## La5Ni2In (I4/mcm)
r2SCAN meta-GGA results
plasma frequency ω_p: 2.15 eV
√⟨v_F²⟩: 2.47 ×10⁵ m/s
ρ_0 × λ: 28.2 ×10⁻¹⁶ Ω m²
plasma frequency along the direction where it is lowest: 2.14 eV
largest principal value of ω_p: 2.16 eV
ρλ along the most favorable axis: 27.6 ×10⁻¹⁶ Ω m²

## NaEuHgSb (F-43m, no. 216)
r²SCAN+rVV10 results
volume: 27.5 Å³ per atom

## CaGe2S4 (Pnma)
r2SCAN meta-GGA results
electron effective mass along c: 0.47 m0
electron effective mass along the b axis: 0.81 m0
effective mass of electrons along the crystallographic a axis: 1.3 m0

## cesium strontium chloride (P4/mbm, no. 127)
r²SCAN+rVV10 results
⟨V_Bader⟩(Cs): 41.0 Å^3
⟨V_Bader⟩(Sr): 18.2 Å^3
⟨V_Bader⟩(Cl): 37.5 Å^3